Task: estimate the r²SCAN + SOC result for Li$_7$SbO$_6$ [P1].
Answer: spin-orbit-induced spin splitting in the valence band 2 meV and spin splitting of the conduction band 0.00 meV

Q: What does r²SCAN + SOC give for ScK$_3$Sb$_2$S$_6$ [C2/m]?
A: The spin-orbit-induced spin splitting in the valence band is 0.00 meV, the spin-splitting coefficient α$_{VB}$ is 0.00 eV Å, the spin splitting of the conduction band is 0.00 meV and the spin-splitting parameter α of the conduction band is 0.00 eV Å.